| crystal | system | theory | remark | result |
|---|---|---|---|---|
| the reaction cyclo[C(CH2CH3)CHCH(O)CHCH]* + O* → cyclo[C(CHCH3)CHCH(O)CHCH]* + OH* on Ru(10-11) | - | rev-vdW-DF2 | not checked against measurements | reaction energy (each species adsorbed separately) -0.01 eV |
| SiO2 glass | reaction Si-O + CH3OH → Si-OCH3 + H-O of one molecule with one Si-O bond, mean over 3 typical bonds | r2SCAN+rVV10 | this method missed its lab check on reaction energies; a learned potential made the glass | reaction energy (from the free gas and the empty glass, negative if favourable) 0.54 eV |
| Cu2O(100) with 5.6 bridging OH per nm² (a model of copper's native oxide) | reaction OH* + Hacac → acac* + H2O (Hacac = acetylacetone (enol)), 1.43 nm² cell | rev-vdW-DF2//r2SCAN+rVV10 | not checked against measurements | reaction energy (from the separated reactants to the adsorbed products) -0.19 eV; reaction energy (from the separated reactants to the separated products) -0.09 eV; desorption energy of the gaseous product 0.09 eV |
| elementary step CH2CCH2* + O* → CH2CCH* + OH* on Mo(111) | - | optB88-vdW//rev-vdW-DF2 | not checked against measurements | reaction energy (each species adsorbed separately) -0.03 eV |
| cleavage of hydrogen from surface-bound SiHF3, with SiF3 and H both staying adsorbed, on Mo3Si(110) terminated by silicon | - | r2SCAN+rVV10//rev-vdW-DF2 | not checked against measurements | reaction energy (each species adsorbed separately) 0.11 eV |
| reaction Ti(CH3)(Cp)* → Ti(CH3)* + (Cp)* on Si-terminated C54-TiSi2(111) | - | optB88-vdW//rev-vdW-DF2 | this method puts whole depositions too far uphill; the surface itself rearranges | reaction energy (each species adsorbed separately) 0.52 eV |
| hydroxylated anatase TiO2(001), OH_t density = 4.7 nm⁻² (t = terminal) | reaction O-H* + Hf(NMe2)4 → O-Hf(NMe2)3* + HNMe2 (first ligand exchange), 1.28 nm² cell | RPBE//r2SCAN+rVV10 | not checked against measurements | reaction energy (from the separated reactants to the separated products) -0.71 eV; reaction energy (from the separated reactants to the adsorbed products, before desorption) -0.11 eV; desorption energy of the gaseous product -0.60 eV |
| Al(C2H5)F(ads) → Al(C2H5)(ads) + F(ads) on IrAl(110) with mixed Al/Ir termination | - | rev-vdW-DF2 | this method puts whole depositions too far uphill | reaction energy (each species adsorbed separately) 0.87 eV |
| Ru(CH3C(CH2)C(CH2)CH2)(CO)3* → Ru(CO)3* + CH3C(CH2)C(CH2)CH2* on the Al-terminated RuAl(100) surface | - | RPBE//rev-vdW-DF2 | this method puts whole depositions too far uphill | reaction energy (each species adsorbed separately) -1.72 eV |
| the reaction CH3NH* → CH3* + NH* on Ni/Si-terminated NiSi(111) | - | r2SCAN+rVV10//rev-vdW-DF2 | not checked against measurements | reaction energy (each species adsorbed separately) -1.08 eV |
| the reaction HF* → F* + H* on Rh(111) precovered with 11.9 O per nm² | 1.01 nm² cell | r2SCAN+rVV10//rev-vdW-DF2 | not checked against measurements; the slab's lower magnetic state isn't used | reaction energy (each species adsorbed separately) 0.58 eV |
| C2H2* dissociation to CHC* + H* at the (110) surface of tungsten | - | rev-vdW-DF2 | not checked against measurements | reaction energy (each species adsorbed separately) -0.01 eV |
| amorphous Si40C44H60 (SiC:H, [H] = 42 at.%) | reaction Si-Si + NH3 → Si-NH2 + H-Si of one molecule with one Si-Si bond, at one 2.21 Å bond picked as typical, with the attacked Si bonded to 1 H, 2 C and 1 Si, and the leaving Si to 3 C and 1 Si at angles of 88°, 100° and 115° to the bond | rev-vdW-DF2 on r2SCAN+rVV10 geometries | the same calculation in r2SCAN+rVV10 missed its lab check on reaction energies; the glass is a bond-switching model; other bonds change too; the attacked bond doesn't fully break | reaction energy (from the free gas and the empty glass, negative if favourable) 1.24 eV |
| elementary step IrHCl2* + H* → IrCl2* + H2* on Ir(111) | - | RPBE//rev-vdW-DF2 | this method puts whole depositions too far uphill; a bond is so stretched that an adsorbate may be little more than its pieces | reaction energy (each species adsorbed separately) 0.91 eV |
| a-Al2O3 with an OH site density of 7.2 sites/nm² | reaction O-H* + Ti(NMe2)4 → O-Ti(NMe2)3* + HNMe2 (Ti(NMe2)4 = tetrakis(dimethylamido)titanium), 1.11 nm² cell | HSE06-D3(BJ)//r2SCAN+rVV10 | not checked against measurements; one patch of a glass that a learned potential made; other bonds change too; the gaseous product is hardly bound there; the slab has a lower form | reaction energy (from the separated reactants to the adsorbed products) -1.47 eV |
| reaction Ti(CH3CH(CH3)O)3(NH2)* → Ti(CH3CH(CH3)O)2(NH2)* + CH3CH(CH3)O* on N/Ti-terminated TiN(100) | - | r2SCAN+rVV10//rev-vdW-DF2 | this method puts whole depositions too far uphill | reaction energy (each species adsorbed separately) 1.42 eV |
| CH3C(CH)NH2* dissociation to CH3C(C)NH2* + H* at the (0001) surface of cobalt | - | rev-vdW-DF2 | not checked against measurements | reaction energy (each species adsorbed separately) -0.10 eV |
| the reaction Ni(CH2CHCH2)2* → Ni(CH2CHCH2)(CH2CCH2)* + H* on Ni-terminated δ-Ni2Si(100) (axes b < a < c) | - | optB88-vdW//rev-vdW-DF2 | this method puts whole depositions too far uphill | reaction energy (each species adsorbed separately) 0.20 eV |
| hydrogenated amorphous silicon carbonitride (SiCN:H) with 39% H (modelled as Si36N22C28H54) | reaction Si-C + HBr → Si-Br + H-C of one molecule with one Si-C bond, mean over 3 typical bonds | r2SCAN on r2SCAN+rVV10 geometries | the same calculation in r2SCAN+rVV10 missed its lab check on reaction energies; the glass is a bond-switching model; many such bonds gave no path | reaction energy (from the free gas and the empty glass, negative if favourable) 0.80 eV |
| Si0.5Ge0.5(001)-(2×1) at the Si in-plane lattice parameter (ε = −2.0%), otherwise clean | reaction GeH2* → GeH* + H* (decomposition of an adsorbed fragment; the group's H moves to a surface Ge atom that is bonded to its site) bridging neighbouring atoms of two dimers in one row (Si and Si), 2.36 nm² cell | RPBE//r2SCAN+rVV10 | not checked against measurements; one random arrangement of the alloy | reaction energy (to the product, at the best site found) -0.23 eV |
| a-HfO2 with an OH site density of 6.7 sites/nm² | reaction O-H* + HfI4 → O-HfI3* + HI at a full inhibitor layer of butylphosphonic acid (bound by BuPO3H2 + OH* → PC4H10O3* + H2O; 3.3 per nm²), less one molecule per cell,, 1.19 nm² cell | r2SCAN+rVV10 | not checked against measurements; one patch of a glass that a learned potential made | reaction energy (from the separated reactants to the separated products) -0.26 eV |
| CHNH2* dissociation to CHNH* + H* at the (111) surface of nickel | - | r2SCAN+rVV10//rev-vdW-DF2 | not checked against measurements | reaction energy (each species adsorbed separately) -0.47 eV |
| the reaction WCl6* + H* → WCl5* + HCl* on Si-terminated tetragonal WSi2(112) | - | optB88-vdW//rev-vdW-DF2 | this method puts whole depositions too far uphill | reaction energy (each species adsorbed separately) 0.42 eV |
| H2O* + F* → HF* + OH* on Al-terminated θ-CuAl2(001) | - | RPBE//rev-vdW-DF2 | not checked against measurements | reaction energy (each species adsorbed separately) 0.74 eV |